First-principles data

According to LAK on r2SCAN geometries, a Zn atom (bonded to 4 O; 3.51 Å from the defect) at interstitial H (charge -1; as H on metal; nearest metals Zn at 1.8 Å, In at 1.9 Å, Zn at 2.5 Å, In at 3.4 Å and Zn at 3.5 Å) in amorphous InGaZnO4 generated with a cooling rate of 3 K/ps (remark: such values missed their lab check; a learned potential made the glass; usually not the lowest form at this charge; includes a lasting rearrangement of the glass) has a ⁶⁷Zn NMR quadrupolar coupling parameter C_Q of -12.1 MHz.